DFT results

compound	space group	method	E_f [eV/atom]	experiment
Y6Cu23	Fm-3m	DFT (r2SCAN)	-0.18	-
hexagonal RbFrS	P63/mmc, #194	rev-vdW-DF2	-1.03	-
orthorhombic VP2O7	I212121, #24	r²SCAN+U	-2.43	-
orthorhombic perovskite CrCaO3	-	DFT (r2SCAN)	-2.68	-
orthorhombic BiYO3	Pnma, #62	DFT (r2SCAN)	-2.54	-
hexagonal V3CuSr5O13	P63/m, #176	DFT (r2SCAN)	-2.97	-
triclinic In7Au2Rh2Li	P-1, #2	DFT (r2SCAN)	-0.31	-
rhombohedral Au2Ta9	R-3m, #166	DFT (r2SCAN)	0.08	-
monoclinic Ta7IrGd8O32	C2, #5	DFT (r2SCAN)	-3.31	-
triclinic CdCON2H4Cl2	P-1, #2	r²SCAN+rVV10	-0.82	-
K2NiAs2	Cmcm	DFT (r2SCAN)	-0.37	-
orthorhombic TaCr11Ca12O48	C222, #21	r²SCAN+U	-2.48	-
tetragonal BeFe4As2	I4/mcm, #140	DFT (r2SCAN)	-0.09	-
rhombohedral AlZn	R-3m, #166	DFT (r2SCAN)	0.03	-
rhombohedral Nb3Ti5B8C4	R-3m, #166	DFT (r2SCAN)	-0.94	-
monoclinic CdCa2O3	C2/c, #15	DFT (r2SCAN)	-2.58	-
BaSiO3	P63/mmc	DFT (r2SCAN)	-3.05	BaSiO3 (P212121): formation enthalpy = -1623.6 kJ/mol (298 K)
triclinic Sn6AlIn11Zn5MnSb24	P1, #1	r²SCAN+rVV10	-0.13	-
orthorhombic W10V2N13	Pmm2, #25	DFT (r2SCAN)	-0.56	-
orthorhombic Al2In4S9	Cmc21, #36	r²SCAN+rVV10	-0.93	-
Nb6HgAl	P4/nmm	DFT (r2SCAN)	-0.08	-
chalcopyrite copper indium telluride	-	r²SCAN+rVV10	-0.33	formation enthalpy = -107.1 kJ/mol
MoZn4In8Sn3Sb16	P-4m2	r²SCAN+rVV10	-0.06	-
SrCu15ZnGa15Te32	P1	HSEsol	-0.43	-
tetragonal Hf4SrBa3O12	I4/mmm, #139	DFT (r2SCAN)	-3.64	-
monoclinic Cd6Te5S	Cm, #8	r²SCAN+rVV10	-0.55	-
rhombohedral Sc2BO2	R-3m, #166	DFT (r2SCAN)	-2.75	-
CaPtBi	F-43m	r²SCAN+rVV10	-0.81	-
YCu3Al2O6	C2/m	DFT (r2SCAN)	-2.30	-
Mg7TeI12	R-3	r²SCAN+rVV10	-1.16	-
monoclinic aluminum tetraoxycarbide (Al4CO4)	P21, #4	DFT (r2SCAN)	-2.46	Al4CO4 (phase not stated): formation enthalpy = -557.8 kcal/mol, or -2.688 eV/atom (298 K, critically assessed value)
orthorhombic V2BeBi2O9	Cmc21, #36	r²SCAN+rVV10	-2.14	-